First-principles data

PBEsol predicts that a (001) slab of Ir6 Mn1 Ti5 (P2/m, No. 10) (slab thickness = 6.6 Å) (remark: not the ground state) has a net moment of 0.28 μB per atom. MACE-MPA-0 (machine-learned potential) gives Rh substituting for Co in LaCoAl (Pbcm) (1 in 8) a substitution energy of -1.27 eV. r2SCAN predicts that the (001) surface of WP4 (C2/c) (8.1 Å film) has a density of states within about 0.2 eV of the Fermi level of 0.402 states/eV per atom. HSE06 predicts that a (100) slab of As1 Pd1 Rh1 (P4/nmm, No. 129) (slab thickness = 9.6 Å) has a computed band gap of 0.00 eV. r2SCAN predicts that a neutral C-on-N antisite (site 3 of 3) in Ta4Nb4CN3 (P3m1) (48-atom cell) has a density of states within about 0.4 eV of the Fermi level of 0.397 states/eV per atom. r2SCAN predicts that a (100) slab of Co1 Ga1 Mn1 (I4mm, No. 107) (slab thickness = 7.4 Å) has a density of states within about 0.2 eV of the Fermi level of 0.384 states/eV per atom, a spin polarisation near the Fermi level of 6.63 % and a largest spin moment on one atom of 4.021 μB. rVV10 predicts that a (010) slab of Cr1 Nb5 (Cmmm, No. 65) (slab thickness = 20.0 Å) has a density of states within about 0.2 eV of the Fermi level of 1.231 states/eV per atom. HISS predicts that a thin film exposing the (001) face of Ba1 Ca1 Sn1 (~10 Å thick) has an electron affinity of 1.91 eV. B3LYP predicts that Na3Sr2CaSb2Bi (Amm2) has a computed widest gap near the Fermi level of 1.725 eV and a computed gap between filled and empty levels of 1.725 eV. PBEsol gives Co1 Ni4 Pt5 (P4/mmm, No. 123) a lattice constant a of 2.675 Å, a lattice constant c of 17.99 Å, a density of 16.37 g/cm³, a mean distance to the nearest neighbour of 2.606 Å and a shortest distance between two atoms of 2.603 Å. HSE06 gives ordered Cs0.5K0.5LiCdO2 (Cm, No. 8) a volume of 16.6 Å³ per atom. HSE06 predicts that Cu on a lattice site in rhombohedral antimony (R-3m, No. 166) (1 of 32 replaced) (remark: doubtful: this method may have relaxed the cell to another structure than the given one) has a density of states within about 0.4 eV of the Fermi level of 0.206 states/eV per atom. SCAN+rVV10 gives Hf6C3O2 (C2/m) a density of states within about 0.4 eV of the Fermi level of 0.270 states/eV per atom. TM gives a neutral C vacancy in C1 Mg1 Sc1 Y2 (P4/mmm, No. 123) (simulation box of 30 atoms) a density of states within about 0.4 eV of the Fermi level of 0.895 states/eV per atom. r2SCAN predicts that a (0001) slab of Ni3 Ta1 (R-3m, No. 166) (slab thickness = 12.8 Å) has a computed band gap of 0.00 eV. r2SCAN predicts that ditantalum silicide (I4/mcm, No. 140) has a lattice constant a of 6.166 Å and a lattice constant c of 5.053 Å. When it is measured, a = 6.1 Å (tetragonal). r²SCAN+D3(BJ)-ATM predicts that the (010) surface of Mg5VO6 (C2/m) (4.5 Å film) (remark: doubtful: it includes the strain energy of another functional's geometry) has a surface energy of 2.51 J/m². r²SCAN+D3(BJ)+SOC predicts that a (100) slab of Ga1 Sc1 Y1 (P4/nmm, No. 129) (slab thickness = 12.7 Å) has a work function of 2.99 eV. r²SCAN+rVV10 predicts that Al substituting for Ge in Ag2FeGeSe4 (Pm) (1 in 4) has a computed widest gap near the Fermi level of 0.367 eV and a computed gap between filled and empty levels of 0.000 eV. MS-PBEl predicts that rhombohedral bismuth ferrite (R3c, No. 161) has a computed widest gap near the Fermi level of 1.675 eV and a computed gap between filled and empty levels of 1.675 eV. PET-OMat-S (machine-learned potential) gives Pt3Al2 (P63/mmc) a shear modulus (Hill average) of 68.20 GPa, a Young's modulus (Hill average) of 178.1 GPa, an elastic constant C11 of 320.4 GPa, an elastic constant C12 of 117.4 GPa, an elastic constant C13 of 81.15 GPa and an elastic constant C33 of 211.9 GPa. HSE06 predicts that a (10-11) slab of Mo2 V2 W1 (R-3m, No. 166) (slab thickness = 10.8 Å) has a density of states within about 0.2 eV of the Fermi level of 0.559 states/eV per atom. PET-OMat-S (machine-learned potential) gives As4 Mn7 (P-6m2, No. 187) an elastic constant C44 of 41.93 GPa, a highest zone-centre vibration of the computed cell of 319.1 cm⁻¹, a Poisson's ratio (Hill average) of 0.335, a longitudinal speed of sound in a polycrystal of 4.651 km/s, a transverse speed of sound in a polycrystal of 2.317 km/s and an elastic Debye temperature of 321.1 K. r2SCAN predicts that a (100) slab of Ca4 N1 Sb2 (I4/mmm, No. 139) (slab thickness = 4.7 Å) has a surface energy of 0.73 J/m². PET-OMAD-S+D3(BJ) (machine-learned potential) gives Ga1 Mg2 N4 P1 (Pmn2_1, No. 31) an energy of formation of -1.00 eV per atom. PBEsol predicts that a (11-20) slab of As1 La1 N1 Zn1 (R3m, No. 160) (slab thickness = 4.0 Å) has a surface energy of 0.81 J/m². PET-OMat-S (machine-learned potential) predicts that an Au-for-Rh substitution (14-fold site) in Pt3 Rh1 Sc3 (R-3, No. 148) (1 of 4 replaced) has a substitution energy of -0.16 eV. LDA predicts that an As-for-Sn substitution in Ca1 Cu1 Sn1 (Pnma, No. 62) (1 of 8 replaced) (remark: doubtful: it includes the strain energy of another functional's geometry) has a substitution energy of -0.64 eV. HSE06 gives Co1 Hf3 (Cmcm, No. 63) a density of states within about 0.4 eV of the Fermi level of 0.815 states/eV per atom. HISS predicts that a (11-20) slab of Mg2 Pb1 S3 (P-3m1, No. 164) (slab thickness = 5.7 Å) has an ionization potential of 5.03 eV. PBEsol gives a neutral P vacancy (next to 4 Mn) in La2 Mn3 P4 Rh1 (P-4m2, No. 115) (30-atom supercell, referenced to the pure elements) (remark: doubtful: the cells may be in different spin or electronic states, so their differences needn't come from the stated change) a defect formation energy of 4.58 eV. EV93 predicts that a (11-20) slab of Pd1 Sn1 (P6_3/mmc, No. 194) (slab thickness = 8.1 Å) has a work function of 3.83 eV.